When ZnAgCuBr₄ in P1 (P1 order with 67% unlike pairs) is calculated with OFR2 (remark: doubtful: it includes the strain energy of another functional's geometry), the energy per atom referenced to the P222 atomic arrangement is 12.36 meV/atom.